Computed values

| Compound | System | Method | Remark | Height-matched single-line IR intensity gained per simulation cell [km/mol] |
|---|---|---|---|---|
| silicon (001) (clean, 2x1 reconstruction) | gain peak (mostly the Si-H stretch of SiH2 bonded to two Si) in the infrared difference spectrum (after less before, reacting groups only, field normal to the surface, 20 cm-1 line width) of the step Si2H6(g) → Si2H5* + H* (at the two atoms of one dimer (bare Si and bare Si)), 2.4 nm² supercell | r2SCAN+rVV10 | not checked against measurements; this method's intensities are noisy on Si and Ge, and weak ones by twofold or more; the product may have lower forms | 6.2 |
| hydroxylated (101) face of α-cristobalite SiO2 with 4.9 OH nm⁻² present as single silanols | gain peak (mostly the O-H stretch of OH bonded to Ru and Si) in the infrared difference spectrum (after less before, reacting groups only, field normal to the surface, 20 cm-1 line width) of the step O-H* + Ru(EtCp)(dmpd) → O-Ru(EtCp)* + Hdmpd (dmpd = 2,4-dimethylpentadienyl), 1.6 nm² supercell | r2SCAN+rVV10 | not checked against measurements; the product may have lower forms | 7.2 |